Calculated properties

Compound; Symmetry; System; Method; Result
bixbyite In₂O₃; #206; Fᵢ, charge 0, spin 1/2, about C1 symmetry, nucleus: In with 5 O at 2.11 to 2.21 Å and 1 F at 2.12 Å, 3.16 Å from the atom with the most spin; hybrid DFT (HSE06); "e²Qq/h of ¹¹⁵In 227 MHz; EFG asymmetry (V_xx − V_yy)/V_zz 0.02; Voronoi spin population of the atom -0.002 electrons; spin-up minus spin-down s occupation in the atom's PAW sphere -0.001 electrons; net p-electron spin within the atom's projector augmented-wave sphere -0.001 electrons"
InGaZnO4; P2/m; vacancy of Zn next to a vacancy of Zn, Ga and Zn ordered in rows, charge -1, spin 1/2, about C1 symmetry, nucleus: In with 5 O at 2.09 to 2.18 Å, 3.23 Å from the atom with the most spin; DD-PBE0 on HSE06 geometries; "e²Qq/h of ¹¹⁵In 273 MHz; Voronoi spin population of the atom 0.002 electrons"